Calculated properties

monoclinic CaFeO2Br (C2/m, #12) / CHGNet 0.3.0 (machine-learned potential) / shear modulus (Hill average): 17.05 GPa / Young's modulus (Hill average): 45.77 GPa / highest zone-centre vibration of the computed cell: 515.9 cm⁻¹ / Poisson's ratio (Hill average): 0.343 / longitudinal speed of sound in a polycrystal: 4.300 km/s / transverse speed of sound in a polycrystal: 2.104 km/s
tetragonal ZrCo4Ge6 (zirconium cobalt germanide) (I-42m, #121) / SevenNet-l3i5 (machine-learned potential) / shear modulus (Hill average): 37.22 GPa / Young's modulus (Hill average): 101.2 GPa / elastic constant C11: 170.5 GPa / elastic constant C12: 86.33 GPa / elastic constant C13: 93.16 GPa / elastic constant C33: 206.4 GPa
orthorhombic CsRb3Br4F4 (Amm2, #38) / HSE / shear modulus (Hill average): 6.68 GPa / Young's modulus (Hill average): 17.83 GPa / energy of mixing from RbBrF and CsBrF in the I4/mmm structure: 4.932 meV/atom / Poisson's ratio (Hill average): 0.335 / longitudinal speed of sound in a polycrystal: 2.671 km/s / transverse speed of sound in a polycrystal: 1.330 km/s
Ca2Ir2Al3 (C2/m) / PET-MAD-S 1.6 (machine-learned potential) / shear modulus (Hill average): 48.10 GPa / Young's modulus (Hill average): 120.3 GPa / Poisson's ratio (Hill average): 0.251 / longitudinal speed of sound in a polycrystal: 4.717 km/s / transverse speed of sound in a polycrystal: 2.720 km/s / elastic Debye temperature: 331.8 K
tetragonal ordered Cd0.75Zn0.25Se (I-42m, #121) / GGA-PBEsol / shear modulus (Hill average): 18.24 GPa / Young's modulus (Hill average): 49.36 GPa / elastic constant C11: 70.35 GPa / elastic constant C12: 48.76 GPa / elastic constant C13: 48.75 GPa / elastic constant C33: 69.86 GPa
monoclinic Zn5In2Te4Se4 (C2, #5) / PET-OMAD-S+D3(BJ) (machine-learned potential) / shear modulus (Hill average): 21.45 GPa / Young's modulus (Hill average): 55.87 GPa / highest zone-centre vibration of the computed cell: 241.9 cm⁻¹ / energy of mixing from Zn5In2Se8 and Zn5In2Te8 in the I-4m2 structure: 15.19 meV/atom / Poisson's ratio (Hill average): 0.302 / longitudinal speed of sound in a polycrystal: 3.596 km/s
monoclinic In2SSe2 (C2/m, #12) / rVV10 / shear modulus (Hill average): 12.62 GPa / Young's modulus (Hill average): 30.88 GPa / Poisson's ratio (Hill average): 0.224
tetragonal LaSc5Rh4 intermetallic (P4/mmm, #123) / GGA-PBEsol / shear modulus (Hill average): 43.84 GPa / Young's modulus (Hill average): 114.3 GPa / elastic constant C11: 163.2 GPa / elastic constant C12: 88.42 GPa / elastic constant C13: 63.58 GPa / elastic constant C33: 130.6 GPa
rhombohedral ordered GaP0.4Sb0.6 (R3m, #160) / PET-OMAD-S (machine-learned potential) / shear modulus (Hill average): 30.08 GPa / Young's modulus (Hill average): 76.89 GPa / elastic constant C11: 101.3 GPa / elastic constant C12: 37.50 GPa / elastic constant C13: 31.57 GPa / elastic constant C33: 115.9 GPa
monoclinic Ti2IrO5 (titanium iridium oxide) (C2/m, #12) / MACE-MPA-0 (machine-learned potential) (remark: doubtful: the cell is unstable against strain in DFT) / shear modulus (Hill average): 32.00 GPa / Young's modulus (Hill average): 89.77 GPa / Poisson's ratio (Hill average): 0.403 / longitudinal speed of sound in a polycrystal: 5.484 km/s / transverse speed of sound in a polycrystal: 2.213 km/s / elastic Debye temperature: 328.8 K
orthorhombic Ag9Cu intermetallic (Pmmm, #47) / PET-OMat-S (machine-learned potential) / shear modulus (Hill average): 20.60 GPa / Young's modulus (Hill average): 57.38 GPa / Poisson's ratio (Hill average): 0.393 / longitudinal speed of sound in a polycrystal: 3.425 km/s / transverse speed of sound in a polycrystal: 1.439 km/s / elastic Debye temperature: 187.4 K
monoclinic ordered HgSe0.25S0.75 (Cm, #8) / r²SCAN / shear modulus (Hill average): 13.91 GPa / Young's modulus (Hill average): 38.49 GPa / energy of mixing from HgSe and HgS in the P63mc structure: 4.457 meV/atom / Poisson's ratio (Hill average): 0.383 / longitudinal speed of sound in a polycrystal: 3.122 km/s / transverse speed of sound in a polycrystal: 1.358 km/s